Compound & Space group & System & Method & Remark & Result \\
\hline
monoclinic Ga$_{2}$AlN$_{2}$Sb & No. 8 & - & LDA & - & DOS near E$_{F}$ (about ±0.2 eV) 0.207 states/eV per atom \\
ScNi4Cd & F-43m & - & GGA-PBEsol & - & DOS near E$_{F}$ (about ±0.2 eV) 0.718 states/eV per atom; unscreened plasma energy averaged over polarisation directions 3.721 eV; direction-averaged ρλ 12.19 10⁻¹⁶ Ω m² \\
AuSnSb & Pmn21 & on the lattice of NiSnSb & LDA & - & DOS near E$_{F}$ (about ±0.2 eV) 0.418 states/eV per atom \\
tetragonal YZnNiSn$_{2}$ & No. 119 & - & LDA & - & DOS near E$_{F}$ (about ±0.2 eV) 0.249 states/eV per atom \\
tetragonal CaAl$_{2}$Cu$_{4}$ & No. 139 & lattice parameters set to CaMg$_{2}$Cu$_{4}$ values & r²SCAN & - & DOS near E$_{F}$ (about ±0.2 eV) 0.319 states/eV per atom \\
orthorhombic Cr$_{2}$CuRuNi$_{2}$Ga$_{2}$ & No. 21 & - & LDA & not the ground state & DOS near E$_{F}$ (about ±0.2 eV) 0.894 states/eV per atom; spin polarization near the Fermi level 30.22 %; maximum atom-resolved spin moment 1.719 μ_B \\
cubic W$_{3}$Ti & No. 225 & lattice parameters set to W$_{3}$Mo values & r²SCAN+SOC & doubtful & DOS near E$_{F}$ (about ±0.2 eV) 0.798 states/eV per atom \\
cubic ordered Sc$_{3}$Si$_{0.5}$Ge$_{0.5}$C & No. 225 & (001)-plane biaxial strain: -0.8% & v2-sregTM & - & DOS near E$_{F}$ (about ±0.2 eV) 0.462 states/eV per atom \\